Within r2SCAN, scandium orthotantalate (ScTaO4) (P21/c) is found to have a phonon free energy at 50 K of 69 meV atom⁻¹, a phonon free energy at 100 K of 68 meV atom⁻¹, a phonon free energy at 200 K of 59 meV atom⁻¹, a phonon free energy at 298 K of 44 meV atom⁻¹, a phonon free energy at 600 K of -38 meV atom⁻¹ and a phonon free energy at 1000 K of -203 meV atom⁻¹.
Ag2SiP2 (I-42d) was studied in r2SCAN, where its heat of formation equals -0.12 eV/atom.
Within r2SCAN, In3ZrF7 (P1) (remark: signs depend on the cell's orientation) is found to have a second-order non-linear optical coefficient d11 of 8.36 pm/V, a second-order non-linear optical coefficient d31 of -3.88 pm/V, a second-order non-linear optical coefficient d14 of 3.41 pm/V, a second-order non-linear optical coefficient d16 of 2.33 pm/V, a second-order non-linear optical coefficient d33 of -1.98 pm/V and a second-order non-linear optical coefficient d23 of 1.29 pm/V.
NiIn2S4 (Imma) was studied in r2SCAN, where its square root of the a-axis mean-square displacement of Ni at 298 K equals 0.093 Å, its rms displacement u_rms of Ni along [010] at T = 298 K equals 0.100 Å, its root mean square atomic displacement (Ni, ∥ c, 298 K) equals 0.093 Å, its square root of the a-axis mean-square displacement of In at 298 K equals 0.100 Å, its rms displacement u_rms of In along [010] at T = 298 K equals 0.093 Å and its root mean square atomic displacement (In, ∥ c, 298 K) equals 0.095 Å.
Within r2SCAN and HSE06, EuCuSeF (P4/nmm) is found to have a highest infrared-active longitudinal optical mode frequency of 377 cm-1.
Y2Co17 (R-3m) was studied in r2SCAN (remark: In frozen waves, with the same functional and other k-points, the mode nearest to the one at 24 cm⁻¹ lies at 50, so that frequency is doubtful), where its bulk modulus equals 157 GPa.
Within r2SCAN, Sr2LuRuO6 (P21/c) is found to have a mean on-site interatomic force constant (IFC) for Sr of 98 N/m, a mean on-site interatomic force constant (IFC) for Lu of 267 N/m, a mean on-site interatomic force constant (IFC) for Ru of 565 N/m and a mean on-site interatomic force constant (IFC) for O of 178 N/m.
Tl3SbS3 (R3m) was studied in r2SCAN+rVV10 and r2SCAN, where its Fröhlich coupling constant α for holes equals 1.24, its polaron binding energy for holes equals 27 meV, its hole-polaron mass m_pol equals 0.72 m_e and its effective LO phonon energy ħω_LO equals 21 meV.